Calculated properties

A pair made of substitutional carbon on the aluminum site and an aluminum-site vacancy in corundum (Al2O3) (charge 0, spin 1, about C1 symmetry, nucleus: Al with 6 O at 1.81 to 2.05 Å, 10.75 Å from the atom with the most spin) was studied in r2SCAN on HSE06 geometries (remark: the ground state is unsure; the isotropic part lacks core polarization), where its isotropic ²⁷Al HFCC equals -9.20 MHz and its ²⁷Al anisotropic hyperfine constant b (A∥ = a + 2b) equals 0.32 MHz. Within PBEsol on HSE06 geometries, a pair made of substitutional calcium on the aluminum site and substitutional zinc on the aluminum site in AlN (charge -1, spin 1/2, about Cs symmetry, nucleus: Al with 4 N at 1.86 to 1.89 Å, 1.86 Å from the atom with the most spin, mean of 2 alike) (remark: the isotropic part lacks core polarization) is found to have an isotropic ²⁷Al HFCC of -19.8 MHz and a ²⁷Al anisotropic hyperfine constant b (A∥ = a + 2b) of 0.61 MHz.